DFT results

Sr6Ca2Mg (P42/mnm) by DFT (r2SCAN) -> mass per unit volume 2.37 g/cm^3
U2Cu2As3O (P4/nmm) by DFT (r2SCAN) -> mass per unit volume 10 g/cm^3
LaRu2Al3 (Cmcm) by DFT (r2SCAN) -> mass per unit volume 6.29 g/cm^3
Bi3SiO7 (P6_3) by DFT (r2SCAN) -> mass per unit volume 8.32 g/cm^3
CsCl-type PdBe by DFT (r2SCAN) -> mass per unit volume 8.62 g/cm^3 [experiment: density = 8.54 g/cm³ (X-ray density)]
CrGePO (P4/nmm) by DFT (r2SCAN) -> mass per unit volume 4.12 g/cm^3
LaCo2BC (Cmcm) by DFT (r2SCAN) -> mass per unit volume 7.24 g/cm^3
Ti2Si2O7 (C2/m) by r2SCAN+U -> mass per unit volume 3.60 g/cm^3
YPdTeO6 (P-31c) by DFT (r2SCAN) -> mass per unit volume 6.03 g/cm^3
LaY3In2 (Pmc21) by DFT (r2SCAN) -> mass per unit volume 5.95 g/cm^3
UAuSn (P63/mmc) by DFT (r2SCAN) -> mass per unit volume 12.5 g/cm^3
Rh3Ga16 (Ccce) by DFT (r2SCAN) -> mass per unit volume 7.46 g/cm^3
BaSr2Cu (Cmcm) by r2SCAN+rVV10 -> mass per unit volume 3.65 g/cm^3
Ca4InSi (C2/c) by DFT (r2SCAN) -> mass per unit volume 2.71 g/cm^3
TiTa5Sn2 (P-4m2) by DFT (r2SCAN) -> mass per unit volume 13.4 g/cm^3
Ga7Al (Fm-3m) by DFT (r2SCAN) (remark: elastically unstable) -> mass per unit volume 6.10 g/cm^3
La3Rh4In2 (C2/m) by DFT (r2SCAN) (remark: elastically unstable) -> mass per unit volume 8.58 g/cm^3
Ta8Cr (I4/mmm) by DFT (r2SCAN) -> mass per unit volume 15.8 g/cm^3
Ba2Au4SnSb3 (P-4m2) by r2SCAN+rVV10 -> mass per unit volume 9.80 g/cm^3
Ag4SeS (I41md) by r2SCAN+rVV10 -> mass per unit volume 6.53 g/cm^3 [experiment: Ag4SeS (aguilarite, P21/c): density = 7.59 g/cm³]
SrBiGaS4 (P2_1/m) by r2SCAN+rVV10 -> mass per unit volume 4.83 g/cm^3
GaNb2F11 (Ibam) by DFT (r2SCAN) -> mass per unit volume 3.30 g/cm^3
PtRu2(NH3)10Cl10 (C2/m) by r2SCAN+rVV10 -> mass per unit volume 2.67 g/cm^3
Bi3SnS6 (P21/m) by r2SCAN+rVV10 (remark: elastically unstable) -> mass per unit volume 6.05 g/cm^3